DFT results

DFT-HSE06 predicts that the (311) surface of IrSn2 [Fm-3m] (9.6 Å film) has a work function of 4.71 eV.
DFT-HSE06 gives CoPt₂Al₄(0001) surface [R-3m, #166] (d_slab = 13.5 Å) (remark: doubtful: it includes the strain energy of another functional's geometry) a surface energy of 1.52 J/m2.
DFT-PBEsol gives SrZnOTe [P6₃mc, #186] a static permittivity of 11.7.
DFT (LDA) predicts that the point defect Cl_O (1-fold site) in BaYP₂O₈ [P-3m1, #164] (1/24 substitution) has a density of states within about 0.4 eV of the Fermi level of 0.656 states/eV per atom.
SevenNet-l3i5 (machine-learned potential) gives BaSr₂Cu [R-3m, #166] an elastic constant C44 of 10.74 GPa, a Poisson's ratio (Hill average) of 0.330, a longitudinal speed of sound in a polycrystal of 2.942 km/s, a transverse speed of sound in a polycrystal of 1.483 km/s and an elastic Debye temperature of 137.8 K.
PET-OMAD-S+D3(BJ) (machine-learned potential) predicts that KMgSbCl₆ [P312, #149] has a volume of 27.3 Å³/atom.
DFT-HSE06 gives ZnBi₂F₈(010) surface [C2/m, #12] (d_slab = 11.0 Å) (remark: doubtful: the cell may not be fully relaxed) an electron affinity of 2.76 eV.
DFT-r2SCAN predicts that MoW2Ni3P3 [Amm2] has a mean distance from Mo to its 15 nearest neighbours of 2.763 Å.
rMS-RPBEl predicts that Mg3Y3IrAgCu [P3] has a density of states within about 0.4 eV of the Fermi level of 0.746 states/eV per atom.
r2SCAN+rVV10 predicts that ReSi₅N₈ [P1, #1] (middle pair) (remark: doubtful: the reference from which the result counts may be unsound) has an interaction energy of the pair (negative for attraction) of -0.890 eV.
vdW-DF-C09 predicts that LiCaBi(100) surface [Pnma, #62] (d_slab = 7.7 Å) has an ionization energy of 3.26 eV.
DFT-r2SCAN gives In substituting for Mn (12-fold site) in antiperovskite Mn4N [Pm-3m] (1 in 32) a lattice constant a of 3.983 Å, a mean distance from the doped site to its 12 nearest neighbours of 2.844 Å and a change in volume per atom of 0.087 %.